DFT results

DFT-r2SCAN gives ZnRhY (space group Pnma, #62) a volume of 18.7 Å³/atom.

DFT-r2SCAN predicts that the (10-10) surface of Ti3MoIr2 (space group P-3m1) has a surface energy of 2.98 J/m2.

r²SCAN+U gives InV3O9 (space group C2/c) a shear modulus of 21 GPa and a Young's modulus of 52 GPa.

a fit to the RPA's screening (on r²SCAN's bands) predicts that KSbSe2 (space group P-1) has an inverse range of the screening of 1.16 Å⁻¹.